Compound; Symmetry; Case; Functional; Remark; Result
initially clean (101̄0) facet of wurtzite-phase ZnO with HF adsorbed to an areal density of 1.5 × 10¹⁴ cm⁻²; -; reaction HF(g) → HF(surface, split or whole), cell area 1.34 nm²; rev-vdW-DF2//r2SCAN+rVV10; not checked against measurements; "mean reaction energy (from zero up to this coverage) -1.58 eV; mean reaction energy (from 0.7 per nm² up to this coverage) -1.83 eV"
the Σ59 (7-13)[11-2] symmetric tilt grain boundary in fcc Ir; -; -; r2SCAN + Landauer transport; this method missed its lab check; "specific resistance 0.624 fΩ m²; mean electron reflection probability 56.0 %; Landauer conductance per area 0.8979 ×10¹⁵ S/m²"
bare anatase TiO₂(101) slab; -; ordered monolayer of the thiol C8H18S (R-SH → RS* + H*, R = octyl, H* on a surface anion), 2.58 × 10¹⁴ molecules/cm², 1 per cell; BEEF-vdW on rev-vdW-DF2 geometries; "this kind of calculation missed its lab check; such changes were mostly too negative; protons moved, so the layer isn't quite the equation's product"; change in work function on coating (the step in the vacuum level, with no band bending) -1.29 eV
the reaction N(CH3)2* + O* → CH3NCH2* + OH* on W(110); -; -; optB88-vdW//rev-vdW-DF2; the same calculation in rev-vdW-DF2 missed its lab check; activation barrier from the separately adsorbed reactants 1.40 eV
monoclinic zirconium dioxide; -; osmium substitutional on zirconium, total magnetization (μB): 1 for q = -3, 0 for q = -4, metastable minimum for q = -4; DD-r2SCAN; "one charge is never the lowest (negative U); it has rearranged away from the named sites"; "transition level above valence band (-3/-4) 5.66 eV; transition level below conduction band (-3/-4) 0.35 eV"
reaction MoH2Cp2* → MoHCp2* + H* on Mo(110) precovered with 1.7 (Cp) per nm²; -; A = 1.75 nm²; harmonic transition-state theory on RPBE//rev-vdW-DF2; may be too fast, as any rise to the separated fragments isn't counted; "log10 of the forward rate constant in s⁻¹ (200 °C) 10.8; log10 of the forward rate constant in s⁻¹ (300 °C) 11.4; log10 of the forward rate constant in s⁻¹ (400 °C) 11.7; log10 of the reaction probability per collision from the gas (300 °C, if the layer doesn't block it) 0.0"
F on O's site in amorphous In2O3; -; at an O site originally bonded to In at 2.09 Å, In at 2.10 Å, In at 2.17 Å, Fermi level at the conduction band minimum, against ½F2 and ½O2; r²SCAN; "a learned potential made the glass; not checked against measurements; one site in one model"; formation energy (charge +1) -1.82 eV
gas-phase electron-impact dissociative ionization e + MoCl₃Br₂ → MoCl₂Br₂⁺ + Cl + 2e; -; -; CCSD(T)//ωB97X-D3(BJ); "not checked against measurements; some of this molecule's thresholds have a large triples correction"; thermochemical threshold energy at 0 K 10.43 eV
gaseous InCl(NH2); -; name: amidochloroindium; ωB97X-D3(BJ); -; "In-Cl distance 2.353 Å; In-N distance 2.048 Å; Cl-In-N angle 113 degrees"
aqueous-phase scission of the silicon–nitrogen bond in Si(OH)₃-NHBH₂ (a molecular model for SiBN) by H₃PO₄; -; 3 additional explicit water molecules, 1 M etchant, direct pathway without adduct formation; r2SCAN-D4/SMD//B3LYP-D4; this method missed its lab check; "Gibbs energy of the reactant complex relative to the separated reactants (25 °C) 8.7 kJ/mol; Gibbs energy of the transition state relative to the separated reactants (Si-O forms and Si-N breaks, 25 °C) 96.5 kJ/mol; Gibbs energy of the product complex relative to the separated reactants (25 °C) -34.9 kJ/mol"
reaction dmbd* → CH3C(CH)C(CH2)CH3* + H* on Ru(10-11); -; dmbd: 2,3-dimethylbutadiene; r2SCAN+rVV10//rev-vdW-DF2; not checked against measurements; reaction energy (each species adsorbed separately) -0.56 eV
amorphous 1:1:4 indium-gallium-zinc oxide; -; "Zn atom (neighbours O at 1.91, 1.95, 1.97 and 2.06 Å; H at 1.76 Å; nearest metal Ga at 3.08 Å; 1.76 Å from the defect) at interstitial H (charge 0; as H on metal; nearest metals Zn at 1.7 Å, Zn at 1.8 Å, Ga at 3.1 Å, Ga at 3.2 Å and Zn at 3.7 Å)"; LAK on r2SCAN geometries; "a learned potential made the glass; the structure isn't a minimum in HSE06; this form is never the stable one in HSE06"; "net s spin on the atom (in its PAW sphere) -0.015 electrons; net p spin on the atom (in its PAW sphere) -0.010 electrons; net d spin on the atom (in its PAW sphere) 0.102 electrons"
reaction SbF₂Br(g) + e⁻ → SbF₂⁺(g) + Br⁻(g) + e⁻; -; -; B2GP-PLYP-D3(BJ)//ωB97X-D3(BJ); not checked against measurements; thermochemical threshold energy at 0 K 8.40 eV
polar orthorhombic (Pca21) HfO2 with Gd on 6.25% of the cation sites, Ce on 3.12% of the cation sites and compensating vacancies on 1.56% of the O sites; -; stress-free, one quasi-random Hf29Gd2CeO63 cell, uniform polarization reversal with oxygen crossing the cation planes, through Pbcm; r2SCAN+rVV10; -; "mean travel of the anions relative to the cations 0.715 Å; effective charge of an anion over its travel -2.05 e"
Zn and Ti co-doped wurtzite AlN (25% and 25% of cation sites, respectively); -; unstressed, disorder represented by a single Al₂₄Zn₁₂Ti₁₂N₄₈ quasirandom cell; r2SCAN+rVV10; the same calculation in HSE06 missed its lab check; computed band gap (counting any defect levels) 1.38 eV
monoclinic hafnia; P2₁/c; osmium substitutional on hafnium, overall spin moment 1 μB when the defect charge is -1, 0 μB when it is -2; HISS; such barriers missed their lab check, and real ones can be far lower; "classical capture barrier from the configuration-coordinate curves (electron capture at charge -1) 0.01 eV; Marcus capture barrier (electron capture at charge -1) 0.00 eV"